Computed values

Crystal	Symmetry	Functional	Result
monoclinic Sr2Pt2Bi	C2/c	r²SCAN+rVV10	electrons per atom (filled shells, Pt 5d) 9.3; band centre from the Fermi level (filled shells, Pt 5d) -2.95 eV; electrons per atom (filled shells, Bi 6s) 1.8; band centre from the Fermi level (filled shells, Bi 6s) -11.38 eV; electrons per atom (filled shells, Bi 6p) 4.0; band centre from the Fermi level (filled shells, Bi 6p) -3.04 eV
cubic YPdZnIn	F-43m	DFT (r2SCAN)	states at the Fermi level per eV per atom of its element (Y 4d) 0.72; states at the Fermi level per eV per atom of its element (Pd 4d) 0.18; states at the Fermi level per eV per atom of its element (Zn 3d) 0.011; states at the Fermi level per eV per atom of its element (In 5s) 0.022; states at the Fermi level per eV per atom of its element (In 5p) 0.36
tetragonal LaMg2AuIn	I4mm	DFT (r2SCAN)	field gradient Vzz (La) 9.48 ×10²¹ V/m²; field gradient's asymmetry (La) 0.00; quadrupole coupling size (La) 47.2 MHz; highest NQR line (La) 10.1 MHz; field gradient Vzz (Mg) 0.63 ×10²¹ V/m²; field gradient's asymmetry (Mg) 0.69
hexagonal Zr2TaCu6	P6/mmm	DFT (r2SCAN)	field gradient Vzz (Zr) 12.4 ×10²¹ V/m²; field gradient's asymmetry (Zr) 0.00; quadrupole coupling size (Zr) 52.6 MHz; highest NQR line (Zr) 15.8 MHz; field gradient Vzz (Ta) 3.62 ×10²¹ V/m²; field gradient's asymmetry (Ta) 0.00
cubic UMn2	Fd-3m	DFT (r2SCAN)	states at the Fermi level per eV per atom of its element (U 6d) 0.25; states at the Fermi level per eV per atom of its element (U 5f) 1.49; states at the Fermi level per eV per atom of its element (Mn 3d) 0.47
monoclinic Nb2Pd4Au3	C2/m	DFT (r2SCAN)	states at Fermi level with spin-orbit coupling 0.34 per eV per atom
Sr3ReH7	P63/mmc	DFT (r2SCAN)	hole mass (in the ab plane) 3.0 m_e; hole mass (along c) 6.0 m_e
monoclinic potassium germyl (KGeH3)	P2_1/m	DFT (r2SCAN)	mean Bader charge (K) 0.84 e; mean Bader charge (Ge) 0.54 e; mean Bader charge (H) -0.46 e
tetragonal Sc5TiZn4	P4/mmm	DFT (r2SCAN)	resistivity times mean free path along worst axis 56.9 ×10⁻¹⁶ Ω m²
rhombohedral PbSnCl6	R-3	r²SCAN+rVV10	mean Bader charge (Pb) 1.38 e; mean Bader charge (Sn) 2.15 e; mean Bader charge (Cl) -0.59 e
La2Pd4Pt2P	I4/mmm	DFT (r2SCAN)	mean interband ε2 from 800 to 2500 nm 30
monoclinic C8H4MnO4	P2/c	r²SCAN+rVV10	net magnetic moment 0.00 μB/atom
rhombohedral Ce2Ir5B2	R-3m	DFT (r2SCAN)	net spin moment (with spin-orbit coupling) 0.58 μB per formula unit
tetragonal Fe2RhAu	I4/mmm	DFT (r2SCAN)	net magnetic moment 1.79 μB/atom
tetragonal Cs2RuCl4F2	I4/mmm	r²SCAN+rVV10	field gradient Vzz (F) 11.9 ×10²¹ V/m²; field gradient's asymmetry (F) 0.00
monoclinic ordered Sn0.5Si0.5F3	C2/c	DFT (r2SCAN)	shear modulus 20.5 GPa; Young's modulus 49.4 GPa; Poisson ratio 0.20; density 4.24 g/cm³; hydrostatic bulk modulus 27.1 GPa; universal anisotropy index 1.9